Calculations on Al2PAs (Cm) with PBEsol yield an a-axis length of 13.08 Å, a unit-cell parameter b of 3.947 Å, a c-axis length of 6.830 Å, a ρ of 3.058 g/cm^3, an average distance from each atom to its closest neighbor of 2.394 Å and an angle between the a and c axes of the conventional cell of 100.1 °.

Calculations on ordered Cd0.5Hg0.5S0.5Te0.5 (No. 160) (under +0.75% shear between [1-100] and [0001]) with PBEsol yield an E_strain of 0.060 meV atom⁻¹ and a σ_shear of 0.086 GPa.

With PBE, we obtain for GeHfO8SiW (No. 44) a calculated E_g of 0.00 eV.

Experiment gives WSe2 (P63/mmc) a band gap of 1.2 eV (layer-type). With LDA, we obtain for 2H-tungsten(IV) selenide (No. 194) a calculated E_g of 0.84 eV.

Calculations on C2MoSi (No. 156) (P3m1-type order, 25% pairs of dissimilar atoms) with PBE yield an a-axis length of 3.120 Å, a c-axis length of 11.03 Å, a ρ of 5.291 g/cm^3 and an average distance from each atom to its closest neighbor of 1.926 Å.

Calculations on Cr2Fe6P3 (Pmmn) with PBE yield a formation energy per atom of -0.36 eV atom⁻¹.

Calculations on AsGa3InN3 (No. 156) (under uniaxial strain of +1.2% in the [0001] direction) with GFN1-xTB (tight binding) yield an E_strain of 0.871 meV atom⁻¹ and a uniaxial stress (tension positive) of 1.390 GPa.

With PBEsol, we obtain for Cr3Ge (Pm-3m) (-2.25% biaxial strain in the (111) plane, other dimensions held) an average distance from each atom to its closest neighbor of 2.500 Å, a shortest Cr nearest-neighbour distance of 2.500 Å and a maximum first-shell bond length around chromium of 2.538 Å.

With PBE0, we obtain for ordered Sn0.5Ge0.5O2 (No. 65) a calculated E_g of 3.56 eV.

Calculations on Sn6BiAs3 (R-3m) with PET-OMat-S (machine-learned potential) yield a lowest optical-branch frequency at the BZ center (negative for an imaginary mode) of 22.94 cm^-1.

Calculations on SiSn (Pm-3m) with PET-MAD-S 1.6 (machine-learned potential) yield a mean atomic volume of 20.8 Å^3/atom.

Calculations on ordered W0.75Mo0.25O3 (No. 25) ((001) biaxial strain, ε = -1.6%) with PET-MAD-S 1.6 (machine-learned potential) yield a lowest optical-branch frequency at the BZ center (negative for an imaginary mode) of -122.1 cm^-1.